r²SCAN predicts that the (010) surface of WTiSi2 [P-6m2] (4.5 Å film) (remark: doubtful: it includes the strain energy of another functional's geometry) has a surface energy of 2.1 J/m².
PET-MAD-S 1.6 (machine-learned potential) gives the (10-10) niobium carbide surface [P63/mmc] (slab thickness = 12.8 Å) a surface energy of 2.3 J/m². As measured, NbC (Fm-3m) has a mean surface energy of 2.35 J/m².
LDA predicts that the (11-20) surface of MoAs [P63/mmc] (8.3 Å film) (remark: doubtful: it includes the strain energy of another functional's geometry) has a surface energy of 2.1 J/m².
PBEsol gives the (111) nickel diarsenide surface [Fm-3m] (slab thickness = 13.4 Å) a surface energy of 0.7 J/m².
AM05 predicts that the (010) surface of Ta2O5 [Cmmm] (13.1 Å film) has a surface energy of 0.7 J/m².
MACE-MPA-0 (machine-learned potential) predicts that the (100) ordered Zr0.25Hf0.75O2 surface [Cmmm] (slab thickness = 3.4 Å) has a surface energy of 1.6 J/m².
MACE-MPA-0 (machine-learned potential) predicts that the (111) L12 MnPt3 surface (slab thickness = 20.1 Å) has a surface energy of 1.7 J/m².
LDA predicts that the (010) surface of NbW [Cmmm] (6.7 Å film) has a surface energy of 3.1 J/m².
vdW-DF predicts that the (111) Ag3Zn surface [Pm-3m] (slab thickness = 11.5 Å) has a surface energy of 0.9 J/m².
PET-OMat-S (machine-learned potential) predicts that the (11-20) copper gallium telluride surface [R-3m] (slab thickness = 6.0 Å) has a surface energy of 0.3 J/m².
PBE predicts that the (100) surface of FeAlF5 [Immm] (7.2 Å film) has a surface energy of 0.5 J/m².
PET-OMat-S (machine-learned potential) gives the (001) C11b niobium disilicide surface (slab thickness = 12.2 Å) a surface energy of 1.8 J/m².
revPBE predicts that the (10-10) surface of wurtzite HgTe [P63mc] (16.0 Å film) (remark: doubtful: it includes the strain energy of another functional's geometry) has a surface energy of 0.0 J/m².
revPBE+D3 predicts that the (11-20) KMgAs surface [P63mc] (slab thickness = 8.9 Å) (remark: doubtful: it includes the strain energy of another functional's geometry) has a surface energy of 0.5 J/m².
PBEsol gives the (100) surface of HfZrCN [Pmn21] (9.7 Å film) (remark: doubtful: it includes the strain energy of another functional's geometry) a surface energy of 3.0 J/m².
PBEsol predicts that the (11-20) surface of NiAl3 [R-3m] (8.5 Å film) has a surface energy of 1.4 J/m².
LDA gives the (100) Cd2HgTe3 surface [I-4m2] (slab thickness = 9.4 Å) (remark: doubtful: it includes the strain energy of another functional's geometry) a surface energy of 0.4 J/m².
revPBE gives the (111) L12 Ni3Pt surface (slab thickness = 8.4 Å) (remark: doubtful: it includes the strain energy of another functional's geometry) a surface energy of 1.6 J/m².
LDA gives the (11-20) B4 magnesium oxide surface (slab thickness = 8.3 Å) (remark: doubtful: it includes the strain energy of another functional's geometry) a surface energy of 1.7 J/m². When MgO (Fm-3m) is measured, the surface energy is 1.2 J/m² (298 K).
PBEsol+D3(BJ) gives the (10-11) BaGe3 surface [P63/mmc] (slab thickness = 11.5 Å) (remark: doubtful: it includes the strain energy of another functional's geometry) a surface energy of 0.8 J/m².
r2SCAN+SOC predicts that the (10-10) surface of MoNbAs2 [P-3m1] (11.5 Å film) (remark: doubtful: it includes the strain energy of another functional's geometry) has a surface energy of 1.4 J/m².
PBE gives the (0001) hexagonal sodium phosphide surface [P63/mmc] (slab thickness = 13.3 Å) a surface energy of 0.3 J/m².
WC predicts that the (010) La2ScInO6 surface [P21/c] (slab thickness = 5.9 Å) (remark: doubtful: it includes the strain energy of another functional's geometry) has a surface energy of 1.2 J/m².
AM05 gives the (10-10) 2H-aluminum phosphide surface (slab thickness = 13.4 Å) (remark: doubtful: it includes the strain energy of another functional's geometry) a surface energy of 0.9 J/m².